{"formula": "gas-phase formation of Sn(CH3CH2O)Cl and HCl from SnCl2 and CH3CH2OH by protonolysis", "xc": "ωB97X-D3(BJ)", "ΔrS(298 K, 1 bar) [J/(mol K)]": -19.1, "ΔZPVE from reactants to products [kJ mol⁻¹]": -10.2}
{"formula": "amorphous indium gallium oxide with an atomic In:Ga ratio of 1:2", "case": "Ga atom (bonded to 4 O; 2.91 Å from the defect) at an O vacancy holding two H (charge +2; as one H on metal and a hydroxyl; the missing O was bonded to 2 In and 1 Ga; nearest metals Ga at 1.9 Å, In at 2.3 Å, In at 2.4 Å, In at 3.4 Å and Ga at 3.5 Å)", "xc": "LAK on r²SCAN geometries", "remark": "such values missed their lab check; a learned potential made the glass; includes a lasting rearrangement of the glass", "quadrupole interaction constant C_Q of the ⁷¹Ga nucleus [MHz]": 7.9}
{"formula": "the transition state for diffusion of H into the TiN(100) surface", "case": "1.4 H atoms/nm², between its most stable site up to 2.15 Å deep and that 2.15 to 4.3 Å deep", "xc": "rev-vdW-DF2", "ν⊥(H) (lower of two modes perpendicular to the path, fixed host) [cm^-1]": 1746, "H vibrational frequency (higher of two transverse modes, frozen lattice) [cm^-1]": 2696}
{"formula": "HfSSe (S-Hf-Se from the bottom) on HfS2 bilayer sliding from AbC AcB to AbC BaC stacking", "case": "bottom-up stacking notation, uppercase anions, strained into a commensurate 1×1 cell", "xc": "HSE06-D3(BJ) on r²SCAN+rVV10 geometries", "remark": "not checked against measurements", "change in electrostatic potential difference across the slab (vacuum above minus vacuum below) [mV]": -32.9, "2D ferroelectric polarization (half the magnitude of the out-of-plane dipole change per area on switching) [pC/m]": 0.146}
{"formula": "amorphous In-Ga-Zn oxide (In:Ga:Zn = 4:1:1)", "case": "In atom (neighbours O at 2.04, 2.06, 2.20, 2.25, 2.43 and 2.45 Å; nearest metal Zn at 2.94 Å; 5.48 Å from the defect) at an O vacancy with one H 4.0 Å away (charge 0; as H on metal; the missing O was bonded to 3 In and 1 Ga; the metals nearest to the vacant site are In at 1.8 Å, In at 1.9 Å, In at 2.5 Å, In at 3.3 Å and In at 3.4 Å)", "xc": "HSE06 on r²SCAN geometries", "remark": "not checked against measurements; a learned potential made the glass; it may ionize in a larger cell; this method's Ga and In couplings were 30 to 70% too small in two measured radicals; the isotropic part lacks core polarization; this form is never the stable one in HSE06", "a_iso(¹¹⁵In) [MHz]": 46.9, "weakest principal hyperfine coupling to the indium-115 nucleus [MHz]": 45.1, "principal ¹¹⁵In hyperfine coupling constant of intermediate magnitude [MHz]": 45.4, "¹¹⁵In hyperfine interaction along the principal axis of strongest coupling [MHz]": 50.1}
{"formula": "InAl3As4", "sg": "P-43m", "case": "Br on As's site, an ordered alloy, with the pure elements as reservoirs", "xc": "rev-vdW-DF2 with HSE06 band edges", "remark": "not checked against measurements", "defect formation energy at mid-gap [eV]": 1.29, "most stable charge state with the Fermi level at midgap [e]": 2}
{"formula": "(0001)-oriented β-Si3N4 with 6.0 NH2 and 6.0 NH surface species per nm²", "case": "band of the antisymmetric N-H stretch of NH2 bonded to Si (one mode per cell) at the reacting site before the step N-HfCl3* + N2H4 → N-HfCl2(NHNH2)* + HCl (earlier: HfCl4 binds at N-H and loses Cl as HCl), 1.5 nm² supercell", "xc": "r²SCAN+rVV10", "remark": "not checked against measurements", "infrared band strength per cell for out-of-plane polarisation [km/mol]": 1.7}
{"formula": "Ga vacancy near the GaN(0001)/HfO2 interface", "case": "6.1 Å deep in GaN from interface 1, the Ga-polar (0001) face of GaN in contact with HfO2, 4-fold N coordinated", "xc": "hybrid DFT (HSE06)", "remark": "one site in one model; a metastable level; a broken-symmetry spin state; this method missed its lab check", "ε(+1/0) − E_VBM, GaN [eV]": 0.71, "thermodynamic transition level (+1/0), energy below the conduction band edge of GaN [eV]": 2.51, "Et − Ev (+1/0), a-HfO2 [eV]": 1.82, "trap depth below the conduction band of amorphous HfO2, +1/0 transition [eV]": 3.73}
{"formula": "monoclinic Ga2O3", "case": "Zn-Zr pair (Zn_Ga–Zr_Ga), charge +1, spin 1/2, on the Ga site with 4 O at a mean 1.84 Å and the Ga site with 6 O at a mean 2.00 Å, about C1 symmetry, nucleus: Zr with 6 O at 1.97 to 2.21 Å, part of the defect, 4.67 Å from the atom with the most spin", "xc": "r²SCAN on HSE06 geometries", "⁹¹Zr quadrupole coupling constant CQ [MHz]": -42.7, "Voronoi atomic spin population ρ [electrons]": 0.000}
{"formula": "gaseous Ge(O)Me", "case": "name: methyloxogermanium", "xc": "binary-encounter-Bethe (BEB) theory on G0W0 levels//ωB97X-D3(BJ)", "remark": "not checked against measurements", "electron-impact ionisation rate coefficient for Maxwellian electrons at kT = 2 eV [m³/s]": 2.5e-16, "electron-impact ionisation rate coefficient for Maxwellian electrons at kT = 3 eV [m³/s]": 1.9e-15, "electron-impact ionisation rate coefficient for Maxwellian electrons at kT = 5 eV [m³/s]": 1.2e-14, "electron-impact ionisation rate coefficient for Maxwellian electrons at kT = 10 eV [m³/s]": 6e-14}
{"formula": "a Ge dangling bond (backed by two Si and one Ge) near the interface of SiO2 on relaxed Si0.5Ge0.5(001)", "case": "0.9 Å into the Si0.5Ge0.5 from interface 1, total charge 0, reaction: Ge-H → H in one of that atom's back bonds", "xc": "RPBE", "remark": "one path at one site in one model; the same calculation in HSE06 missed its lab check", "activation energy of the forward reaction [eV]": 1.44}
{"formula": "Al(dmap)Cl2 adsorbed on Al-terminated NiAl(100)", "case": "dmap: 1-dimethylamino-2-propoxide", "xc": "detailed balance with unit sticking on RPBE//rev-vdW-DF2", "remark": "the same calculation in rev-vdW-DF2 missed its lab check on binding energies", "log10 of the rate constant for desorption in s⁻¹ at 200 °C": 8.5, "log10 of the rate constant for desorption in s⁻¹ at 300 °C": 10.2, "log10 of the rate constant for desorption in s⁻¹ at 400 °C": 11.4}
{"formula": "P42/mnm SnO2 with [I_O] = 1.7×10²¹ cm⁻³ (3.12% of O sites)", "case": "neutral-dopant supercell, cell held at the pristine r2SCAN lattice, mirror-only site symmetry, spin-orbit coupling omitted", "xc": "DFT (r2SCAN)", "remark": "not checked against measurements; the host is distorted throughout the cell; another form is close in energy, and other methods may prefer it", "theoretical average in-gap impurity band energy relative to the VBM [eV]": 0.39, "theoretical lower edge of the in-gap impurity band relative to the VBM [eV]": 0.24, "theoretical highest energy of the in-gap dopant band relative to the VB edge [eV]": 0.54, "electron occupancy of the impurity band in the bandgap [%]": 100, "degree of localisation on I of the impurity band in the gap [%]": 28, "contribution from the neighbours of I to the impurity band in the band gap [%]": 5}
{"formula": "Ta-O bond breaking by H3PO4(aq) in Ta2O5 modeled as a TaO(OH)2-OTaO(OH)2 cluster", "case": "pathway with the entering group first bound to the metal, at 1 M etchant with 3 more explicit waters", "xc": "LC-ωPBE-D3(BJ)/SMD//B3LYP-D4", "remark": "this method missed its lab check; includes the metal's uptake of water; the metal may hold too few waters; forms with a further bridge, which can be much lower, were left out", "free-energy difference at 25 °C (first intermediate, with the bond intact and a non-water entering group attached to the metal, minus separated reactants) [kJ mol⁻¹]": -129.5, "ΔG(separated reactants → TS2) at 25 °C (H transfer) [kJ mol⁻¹]": -99.5}
{"formula": "outward diffusion of O at the Si-terminated TaSi2(10-12) surface", "case": "the most weakly bound atom of an adsorbed layer of 4.9 O atoms/nm² (5 per cell), with the others left on the surface, from its most stable site 2.15 to 4.3 Å deep to that up to 2.15 Å deep", "xc": "r²SCAN+rVV10 on rescaled rev-vdW-DF2 geometries", "remark": "not checked against measurements; not the effective barrier, as the route passes a lower minimum that would trap the atom", "ETS − EIS without zero-point energy [eV]": 0.40}
{"formula": "amorphous In-Ga-Zn-O (In:Ga:Zn = 1:4:1)", "case": "Ga atom (with a share of the trapped electrons; neighbours O at 1.95, 2.01, 2.03 and 2.07 Å; nearest metal Ga at 2.54 Å; 1.68 Å from the defect) at an O vacancy (charge 0; the missing O was bonded to 2 Ga; nearest metals Ga at 1.7 Å, Ga at 1.7 Å, Zn at 2.7 Å, Ga at 2.9 Å and Zn at 3.1 Å)", "xc": "DFT (r2SCAN)", "remark": "such values missed their lab check; a learned potential made the glass", "quadrupole interaction constant C_Q of the ⁷¹Ga nucleus [MHz]": -11.4, "ηQ": 0.39}
{"formula": "pyridine adsorbed on InP(100)-(2×2), ending in P dimers with one H each", "case": "coverage 0.72 per nm², intact", "xc": "r²SCAN+rVV10", "net atoms-in-molecules (Bader) charge on the adsorbate [e]": 0.03, "adsorbate-induced shift of the vacuum level [eV]": -0.76}
{"formula": "Si(111) slab with I surface coverage of 1.3 atoms per square nanometre, built from the bare (2×2) surface with adatoms and rest atoms", "case": "removal of one surface atom as SiI2(g), surface unit cell of 1.53 nm²", "xc": "RPBE//r²SCAN+rVV10", "remark": "not checked against measurements; a rebuilt layer, which a real surface needn't reach; an upper bound", "removal energy of the most easily removed site found, with surface species providing any ligands [eV]": 4.07}
{"formula": "low quartz (SiO2)", "case": "As-S pair (As_Si–S_O), charge-state-specific ground-state geometry", "xc": "DD-r²SCAN", "remark": "not checked against measurements", "(0/+) CTL above the VBM [eV]": 6.08, "∂(ε(+1/0) − E_VBM)/∂P [meV/GPa]": 101, "shift per unit pressure of the (+1/0) trap depth measured from the conduction band edge, EC − ET [meV/GPa]": 28}
{"formula": "wurtzite GaN", "sg": "P6_3mc", "case": "B-Mn pair (B_Ga–Mn_Ga), charge +1, spin 3/2, about C1 symmetry, nucleus: Ga with 4 N at 1.93 to 2.01 Å, 3.24 Å from the atom with the most spin", "xc": "PBEsol on HSE06 geometries", "remark": "the isotropic part lacks core polarization", "⁶⁹Ga isotropic hyperfine coupling [MHz]": 25.0, "Ga-69 dipolar hyperfine constant A_dip (A∥ = A_iso + 2A_dip) [MHz]": 2.13}
{"formula": "reaction Ru(acac)3* → Ru(acac)2* + acac* on Al-terminated RuAl(100) precovered with 22.3 Ru per nm²", "case": "1.61 nm² cell, acac: acetylacetonate", "xc": "RPBE//rev-vdW-DF2", "remark": "the barrier may be too high, as the path starts above the reactants' lowest state; the search may have missed a lower arrangement of the layer; only an estimate, as no saddle converged", "forward activation barrier from the adsorbed reactant [eV]": 0.02, "energy of the activated complex relative to the reactant in the gas phase [eV]": -3.03}
{"formula": "amorphous HfO2 film on a monolayer of WS2", "case": "Hf atom (bonded to 6 O at 2.02 to 2.46 Å; 2.1 Å from the defect's centre; 2.0 Å into the amorphous HfO2 from the interface) at an O dangling bond (backed by one Hf) (charge -1; 2.0 Å into the amorphous HfO2 from the interface) in a stack", "xc": "PBEsol ΔSCF on HSE06+D3(BJ) geometries", "remark": "atoms' shifts narrowly missed their lab check; one small model of the interface; the frozen core made Hf's shifts 21% too large in test molecules", "Hf 4f core-level shift with respect to the mean binding energy in the interior of a-HfO2 without the defect [eV]": -0.35, "initial-state term of the Hf 4f XPS chemical shift, measured from the mean peak position within the amorphous HfO2 layer of the model without the defect [eV]": -0.33, "core-hole screening part of the hafnium 4f XPS peak shift from the mean position inside the defect-free amorphous HfO2 layer [eV]": -0.02}
{"formula": "HfSiO4", "sg": "I4_1/amd", "case": "Si-Ti pair (Si_Hf–Ti_Hf), charge +1, spin 1/2, about C1 symmetry, nucleus: O with 2 Si at 1.65 to 1.72 Å, 2.68 Å from the atom with the most spin", "xc": "r²SCAN on HSE06 geometries", "remark": "in a test radical the isotropic part was over 25% off the all-electron value", "isotropic ¹⁷O hyperfine constant A_iso [MHz]": -6.63, "axial component of the ¹⁷O hyperfine tensor, (A∥ − A_iso)/2 [MHz]": -8.09}
{"formula": "OH-covered wurtzite ZnO(0001) with 5.6 bridging OH groups per nm²", "case": "reaction OH* + MeOH → OMe* + H2O (surface group's replacement), surface cell area 1.08 nm²", "xc": "RPBE//r²SCAN+rVV10", "remark": "not checked against measurements; the polar slab has an unscreened field; the product isn't quite the equation's", "reaction energy from separated reactants to separated products [eV]": 0.14, "reaction energy from separated reactants to adsorbed products, before desorption [eV]": -0.61, "desorption energy E_des (gaseous product) [eV]": 0.75}
{"formula": "cristobalite-like GeSe2", "sg": "I-42d", "case": "Pt atom occupying a Ge lattice site (Pt_Ge), Δμi = 0 for all elements, relative to the elemental phases", "xc": "rev-vdW-DF2 with HSE06 band edges", "remark": "a lower state may be missing; not checked against measurements", "defect formation energy at mid-gap [eV]": 1.59, "most stable charge state with the Fermi level at midgap [e]": 0.00}
{"formula": "near-interfacial C_i defect in the SiO2-on-4H-SiC(1-100) structure", "case": "0.9 Å into the 4H-SiC from interface 1, bonded to 3 C at charge +2, bonded to 3 C + 1 Si at charge -2", "xc": "DFT (r2SCAN)", "remark": "one site in one model; includes a wider rearrangement of the stack; the defect moves or rebonds away from this site; the same calculation in HSE06 missed its lab check", "defect level (+2/+1) above EV of 4H-SiC [eV]": 0.04, "defect level (+1/0) above EV of 4H-SiC [eV]": 1.23, "defect level (0/-1) above EV of 4H-SiC [eV]": 2.50}
{"formula": "amorphous gallium zinc oxide with an atomic Ga:Zn ratio of 1:5", "case": "O atom (bonded to 1 Ga and 3 Zn; 3.01 Å from the defect) at an O vacancy with one H 2.3 Å away (charge -1; as H on metal; the missing O was bonded to 1 Ga and 3 Zn; the metals nearest to the vacant site are Zn at 1.3 Å, Ga at 1.5 Å, Zn at 2.0 Å, Zn at 2.4 Å and Zn at 3.5 Å)", "xc": "LAK on r²SCAN geometries", "remark": "such values missed their lab check; a learned potential made the glass; metals trap two of the electrons, and in HSE06 such forms are almost never as stable as charge +1", "¹⁷O NMR quadrupolar coupling parameter C_Q [MHz]": 2.32}
{"formula": "zinc-blende AlAs", "sg": "F-43m", "case": "C on As's site next to O on As's site, charge 0, Cs symmetry, local vibrational mode: the 5th highest of 12 found about its light atoms", "xc": "DFT (r2SCAN)", "remark": "further local modes may be missing", "isotopic shift in harmonic frequency when the defect's ¹⁶O is replaced by ¹⁸O [cm^-1]": -17.9}
{"formula": "alpha-Al2O3", "sg": "R-3c", "case": "Ca-Zr pair (Ca_Al–Zr_Al), charge +2, spin 1, about C1 symmetry, nucleus: Al with 6 O at 1.80 to 2.19 Å, 2.19 Å from the atom with the most spin", "xc": "PBEsol on HSE06 geometries", "aluminum-27 nuclear quadrupole coupling eQV_zz/h [MHz]": -6.56, "Voronoi atomic spin population ρ [electrons]": -0.002}
{"formula": "Ge_i in amorphous Si4O5N2", "case": "charge q = +1, EF − E_VBM = Eg/2, mean of the per-cell minimum-energy sites", "xc": "HSE06 on r²SCAN geometries", "remark": "not checked against measurements; a learned potential made the glass; charge or spin leaves the guest in some cells", "solution energy relative to a free Ge atom [eV]": -1.74}
{"formula": "4H-SiC", "sg": "P6_3mc", "case": "vanadium atom occupying a Si lattice site paired with a vacant Si site, 4H structure, defect charge -1, electron spin 1, one hexagonal and one quasicubic Si lattice site, nearly Cs-symmetric", "xc": "r²SCAN on HSE06 geometries", "remark": "such values missed their lab check; not corrected for spin contamination", "electron spin dipole-dipole part of the fine-structure parameter D [MHz]": 2110, "absolute value of the rhombic ZFS parameter E (spin-spin part) [MHz]": 183}
{"formula": "gaseous MnCp(CO)2(N2)", "case": "name: dicarbonyl(cyclopentadienyl)(dinitrogen)manganese", "xc": "ωB97M-V without VV10//ωB97X-D3(BJ)", "molecular dipole moment [D]": 2.35}